First-principles data

PBEsol gives the ScTi$_2$Co$_3$(110) surface (P4/mmm, no. 123) (8.4 Å thick) a surface energy of 1.89 J m-2.
PET-OMat-S (machine-learned potential) predicts that the (010) surface of MgBeCd2Te4 (Cm) (4.4 Å film) has a surface energy of 0.17 J m-2.
r2SCAN gives the (100) surface of ScAu8Ag2 (C2/m) (7.1 Å film) a surface energy of 1.05 J m-2.
HISS+SOC gives the (010) surface of InAl2Sb3 (Cc) (6.7 Å film) (remark: doubtful: it includes the strain energy of another functional's geometry) a surface energy of 0.63 J m-2.
r2SCAN+D4 gives the FrCuO(100) surface (Cmcm, no. 63) (9.1 Å thick) a surface energy of 0.31 J m-2.
r2SCAN+SOC predicts that the (110) surface of RbIn4I5 (I4/m) (7.7 Å film) has a surface energy of 0.09 J m-2.
HSE06 predicts that the ZrCo$_2$Ni$_4$(101) surface (I4/mmm, no. 139) (3.7 Å thick) (remark: doubtful: it includes the strain energy of another functional's geometry) has a surface energy of 1.88 J m-2.
rMS-RPBEl predicts that the Li$_4$OBr$_2$(100) surface (I4/mmm, no. 139) (5.8 Å thick) (remark: doubtful: it includes the strain energy of another functional's geometry) has a surface energy of 0.28 J m-2.
r2SCAN predicts that the K$_2$PbSnAs$_2$(11$\bar{2}$0) surface (P3m1, no. 156) (10.5 Å thick) has a surface energy of 0.46 J m-2.
HSE06 predicts that the Rb$_2$TiBr$_4$I$_2$(110) surface (C2/m, no. 12) (12.4 Å thick) has a surface energy of 0.04 J m-2.
HISS gives the Sc$_4$Pt$_2$CuZn(11$\bar{2}$0) surface (R$\bar{3}$m, no. 166) (11.5 Å thick) (remark: doubtful: it includes the strain energy of another functional's geometry) a surface energy of 1.38 J m-2.
r2SCAN gives the La$_2$ScTiO$_6$(010) surface (P2$_1$/c, no. 14) (8.5 Å thick) a surface energy of 1.20 J m-2.
PBEsol+SOC gives the tetragonal U$_3$Si(101) surface (7.3 Å thick) (remark: doubtful: it includes the strain energy of another functional's geometry) a surface energy of 2.04 J m-2.
r2SCAN gives the Ti$_2$WB$_2$(100) surface (P4/mbm, no. 127) (6.0 Å thick) a surface energy of 3.51 J m-2.
PBEsol predicts that the ScPtCu(100) surface (I4mm, no. 107) (8.4 Å thick) has a surface energy of 1.88 J m-2.
PET-OMAD-S (machine-learned potential) gives the (10-10) surface of SrPd2In (P63/mmc) (11.9 Å film) a surface energy of 1.14 J m-2.